Calculated properties

| Formula | Symmetry | Case | Functional | Remark | Result |
|---|---|---|---|---|---|
| cubic titanium nitride | Fm-3m | step edge parallel to [011] between (100) terraces, unreconstructed monolayer-high step on vicinal (3 -1 1) with 4.5 Å wide terraces, second most favorable edge termination in PBEsol at the midpoint of the chemical potential range, 3-fold Ti as its least coordinated atom, N-deficient by 0.5 atoms per step repeat compared with bulk plus terraces, at the 5-fold coordinated Ti atom with a 2.53 Å bond cutoff | PBEsol | - | outward displacement from the bulk position normal to the vicinal surface -0.03 angstrom; average bond length change relative to bulk -0.3 %; ε_d − E_F (occupied states only) -3.11 eV |
| hexagonal ruthenium | P6_3/mmc | ledge along [-12-10] characteristic of vicinal planes tilted towards (0001) from the (10-11) face, vicinal surface: (30-34), unreconstructed, step height: one layer, terrace width: 15.6 Å, terrace termination: short d_12, edge termination: 2nd lowest PBEsol energy, min. CN: 7 (Ru), site average: Ru atoms with CN 9, r_cut = 3.15 Å | PBEsol | - | outward displacement from the bulk position normal to the vicinal surface -0.04 angstrom; average bond length change relative to bulk -0.9 %; ε_d − E_F (occupied states only) -2.69 eV |
| cubic ruthenium aluminide | Pm-3m | step along [011] on the Al-terminated (100) surface, vicinal (5 -1 1), 10.5 Å terraces, step height one layer, no reconstruction, stoichiometric, lowest-energy PBEsol edge termination at mid-range μ, minimum edge CN = 6 on Al, for Ru with CN = 10 within 3.09 Å | PBEsol | - | outward displacement from the bulk position normal to the vicinal surface -0.03 angstrom; average bond length change relative to bulk -1.9 %; ε_d − E_F (occupied states only) -2.12 eV |
| nickel disilicide | - | densely packed step exposing a triangular microfacet (step B) on the (111) facet, fluorite structure, unreconstructed, terrace ending in a whole Si-Ni-Si layer, one layer high, from the vicinal (553) surface with terraces 14.3 Å wide, second lowest-energy edge termination in PBEsol at midway chemical potentials, whose least coordinated atom is Ni with 4 neighbours, with 1 fewer Si atom per period than the crystal and its terraces would have, mean over the Si atoms with 6 neighbours within 2.80 Å | PBEsol | - | outward displacement from the bulk position normal to the vicinal surface -0.09 angstrom; average bond length change relative to bulk -1.6 % |
| cobalt disilicide | - | densely packed step exposing a triangular microfacet (step B) on the (111) facet, fluorite structure, unreconstructed, terrace ending in a whole Si-Co-Si layer, one layer high, from the vicinal (331) surface with terraces 7.6 Å wide, second lowest-energy edge termination in PBEsol at midway chemical potentials, whose least coordinated atom is Si with 4 neighbours, with 1 more Si atom per period than the crystal and its terraces would have, mean over the Si atoms with 7 neighbours within 2.76 Å | PBEsol | - | outward displacement from the bulk position normal to the vicinal surface -0.03 angstrom; average bond length change relative to bulk -0.6 % |
| tetragonal titanium trialuminide(110) surface | I4/mmm | D022 structure, 16.2 Å slab, relaxed in the 1×1 cell, cut between atomic planes 1.35 Å apart, with Al outermost on one side and Ti and Al on the other, on the side cut with Al outermost, for the outermost Al atom | r2SCAN | may depend on the slab's thickness; r2SCAN probably overstates the clean faces' magnetism | outward displacement from the ideal bulk position -0.08 angstrom; in-plane shift Δr_∥ from the bulk lattice site 0.00 angstrom; partial charge from Bader analysis -0.28 e; nearest-neighbour Al-Al distance 2.627 angstrom |
| cubic niobium(100) surface | Im-3m | slab thickness 16.5 Å, 1×1 surface unit cell, geometry optimized, interplanar distance at the cut 1.65 Å, uppermost Nb atom | r2SCAN | - | outward displacement from the ideal bulk position -0.22 angstrom; in-plane shift Δr_∥ from the bulk lattice site 0.00 angstrom; partial charge from Bader analysis -0.09 e; nearest-neighbour Nb-Nb distance 2.737 angstrom |
| tetragonal niobium trialuminide(100) surface | I4/mmm | D022 structure, 15.3 Å slab, relaxed in the 1×1 cell, cut between atomic planes 1.92 Å apart, with Nb and Al outermost on both sides, for the Nb atom 0.08 Å below the outermost atom | r2SCAN | - | outward displacement from the ideal bulk position -0.07 angstrom; in-plane shift Δr_∥ from the bulk lattice site 0.00 angstrom; partial charge from Bader analysis -0.48 e; shortest niobium-aluminum distance 2.662 angstrom |
| cubic aluminum | Fm-3m | A-type step on the (111) surface, unreconstructed monatomic step, vicinal (335) surface, terrace width 9.0 Å, Al atom with coordination number 10 (cutoff 3.41 Å) | PBEsol | - | outward displacement from the bulk position normal to the vicinal surface 0.14 angstrom; average bond length change relative to bulk 0.8 % |
| cubic copper | Fm-3m | step edge parallel to [001] between (110) terraces, unreconstructed monatomic step, vicinal (430) surface, terrace width 8.8 Å, averaged over Cu atoms with coordination number 11 (cutoff 3.03 Å) | PBEsol | - | outward displacement from the bulk position normal to the vicinal surface 0.04 angstrom; average bond length change relative to bulk -0.3 %; ε_d − E_F (occupied states only) -2.82 eV |
| cubic iridium(311) surface | Fm-3m | surface relaxed with 1×1 periodicity, 16.2 Å slab terminated at a 1.16 Å interplanar gap, Ir lying 0.90 Å inward of the highest surface atom | r2SCAN | - | outward displacement from the ideal bulk position 0.07 angstrom; in-plane shift Δr_∥ from the bulk lattice site 0.02 angstrom; partial charge from Bader analysis 0.00 e; nearest-neighbour Ir-Ir distance 2.594 angstrom |
| cubic nickel monoaluminide(310) surface | Pm-3m | 15.4 Å thick slab, relaxed (1×1) surface cell, cleaved between planes 0.90 Å apart, both surfaces terminated by Ni and Al, Ni atom 1.64 Å below the topmost atom | r2SCAN | r2SCAN probably overstates the clean faces' magnetism | outward displacement from the ideal bulk position 0.10 angstrom; in-plane shift Δr_∥ from the bulk lattice site 0.07 angstrom; partial charge from Bader analysis -1.91 e; shortest nickel-aluminum distance 2.434 angstrom |
| cubic rhodium | Fm-3m | step edge parallel to [010] between (100) terraces, unreconstructed monatomic step, vicinal (501) surface, terrace width 9.4 Å, Rh atom with coordination number 9 (cutoff 3.20 Å) | PBEsol | - | outward displacement from the bulk position normal to the vicinal surface -0.01 angstrom; average bond length change relative to bulk -0.8 %; ε_d − E_F (occupied states only) -2.61 eV |
| HfO2 | P21/c | (-111) surface, baddeleyite structure, axes a < b < c, β = 100°, 15.7 Å slab, relaxed in the 1×1 cell, cut between atomic planes 0.67 Å apart, with O outermost on both sides, for the O atom 0.44 Å below the outermost atom | r2SCAN | - | outward displacement from the ideal bulk position -0.07 angstrom; in-plane shift Δr_∥ from the bulk lattice site 0.05 angstrom; partial charge from Bader analysis -1.32 e; shortest oxygen-hafnium distance 2.078 angstrom |
| cubic molybdenum(110) surface | Im-3m | slab thickness 15.6 Å, 1×1 surface unit cell, geometry optimized, interplanar distance at the cut 2.23 Å, uppermost Mo atom | r2SCAN | - | outward displacement from the ideal bulk position -0.09 angstrom; in-plane shift Δr_∥ from the bulk lattice site 0.00 angstrom; partial charge from Bader analysis -0.06 e; nearest-neighbour Mo-Mo distance 2.646 angstrom |
| cubic calcium fluoride(111) surface | Fm-3m | fluorite-type structure, 15.7 Å slab, relaxed in the 1×1 cell, cut between atomic planes 1.57 Å apart, with F outermost on both sides, for the outermost F atom | r2SCAN | - | outward displacement from the ideal bulk position 0.00 angstrom; in-plane shift Δr_∥ from the bulk lattice site 0.00 angstrom; partial charge from Bader analysis -0.86 e; shortest fluorine-calcium distance 2.358 angstrom |
| cubic tantalum nitride(100) surface | Fm-3m | 15.4 Å thick slab, relaxed (1×1) surface cell, cleaved between planes 2.20 Å apart, both surfaces terminated by Ta and N, Ta atom 2.31 Å below the topmost atom | r2SCAN | in r2SCAN the structure is unstable, or nearly so, even before it's strained; may depend on the slab's thickness; r2SCAN probably overstates the clean faces' magnetism | outward displacement from the ideal bulk position 0.09 angstrom; in-plane shift Δr_∥ from the bulk lattice site 0.03 angstrom; partial charge from Bader analysis 1.71 e; shortest tantalum-nitrogen distance 2.208 angstrom |
| cubic silicon(111) surface | Fd-3m | surface relaxed with 1×1 periodicity, 28.3 Å slab terminated at a 2.36 Å interplanar gap, Si lying 0.69 Å inward of the highest surface atom | r2SCAN | - | outward displacement from the ideal bulk position 0.01 angstrom; in-plane shift Δr_∥ from the bulk lattice site 0.00 angstrom; partial charge from Bader analysis 0.11 e; nearest-neighbour Si-Si distance 2.326 angstrom; on-site magnetic moment m 0.00 μ_B |
| monoclinic gallium oxide(-201) surface | C2/m | β-gallia-type structure, axes b < c < a, β = 104°, 18.8 Å slab, relaxed in the 1×1 cell, a corrugated cut whose sides interlock by 0.03 Å, with Ga outermost on both sides, for the Ga atom 1.22 Å below the outermost atom | r2SCAN | - | outward displacement from the ideal bulk position -0.15 angstrom; in-plane shift Δr_∥ from the bulk lattice site 0.89 angstrom; partial charge from Bader analysis 1.90 e; shortest gallium-oxygen distance 1.803 angstrom |
| hexagonal silicon carbide(10-10) surface | P6_3mc | 4H polytype, 16.0 Å slab, relaxed in the 1×1 cell, cut between atomic planes 0.89 Å apart, with Si and C outermost on both sides, for the Si atom 0.63 Å below the outermost atom | r2SCAN | - | outward displacement from the ideal bulk position 0.13 angstrom; in-plane shift Δr_∥ from the bulk lattice site 0.07 angstrom; partial charge from Bader analysis 2.78 e; shortest silicon-carbon distance 1.834 angstrom |
| scandium trialuminide | - | non-close-packed step running along [11-2] on the (111) surface, L12 structure, unreconstructed, one layer high, from the vicinal (132) surface with terraces 5.8 Å wide, second lowest-energy edge termination in PBEsol at midway chemical potentials, whose least coordinated atom is Al with 6 neighbours, with 0.33 fewer Sc atoms per period than the crystal and its terraces would have, for the Sc atom with 10 neighbours within 3.46 Å | PBEsol | - | outward displacement from the bulk position normal to the vicinal surface 0.03 angstrom; average bond length change relative to bulk 0.3 %; ε_d − E_F (occupied states only) -1.49 eV |
| SrTiO3 | Pm-3m | (100) surface, cubic perovskite structure, 15.6 Å slab, relaxed in the 1×1 cell, cut between atomic planes 1.95 Å apart, with Sr and O outermost on one side and Ti and O on the other, on the side cut with Ti and O outermost, for the Sr atom 1.82 Å below the outermost atom | r2SCAN | in r2SCAN the structure is unstable, or nearly so, even before it's strained; may depend on the slab's thickness | outward displacement from the ideal bulk position 0.11 angstrom; in-plane shift Δr_∥ from the bulk lattice site 0.04 angstrom; partial charge from Bader analysis 1.62 e; shortest strontium-oxygen distance 2.62 angstrom |
| molybdenum disilicide | - | step edge parallel to [1-10] between (110) terraces, C11b structure, unreconstructed, one layer high, from the vicinal (1 1 -1) surface with terraces 7.8 Å wide, second lowest-energy edge termination in PBEsol at midway chemical potentials, whose least coordinated atom is Si with 5 neighbours, stoichiometric, mean over the Si atoms with 9 neighbours within 3.13 Å | PBEsol | - | outward displacement from the bulk position normal to the vicinal surface 0.08 angstrom; average bond length change relative to bulk 0.8 % |
| cubic tungsten | Im-3m | step edge parallel to [1-11] between (110) terraces, unreconstructed monatomic step, vicinal (3 2 -1) surface, terrace width 6.4 Å, W atom with coordination number 10 (cutoff 3.28 Å) | PBEsol | - | outward displacement from the bulk position normal to the vicinal surface -0.09 angstrom; average bond length change relative to bulk -1.7 %; ε_d − E_F (occupied states only) -2.48 eV |